Simulation summary

| Crystal | Case | Theory | Remark | Intensity-weighted average harmonic wavenumber [cm^-1] |
|---|---|---|---|---|
| (101)-oriented alpha-cristobalite SiO₂ with 4.9 Q3 Si-OH surface sites per nm² | band of the bend of OH bonded to Si (mixed with the motion of the slab's own bonds; Si-O stretch of OH bonded to Si; the lower in wavenumber of 2 such; 2 modes per cell) at the reacting site after the step O-HfCl3* + HCOOH → O-HfCl2(O2CH)* + HCl (earlier: HfCl4 binds at O-H and loses Cl as HCl), slab model with a cell area of 1.6 nm² | rev-vdW-DF2 | such values missed their lab check in r2SCAN+rVV10; the product may have lower forms; less sure, as it couples to atoms that were held | 850 |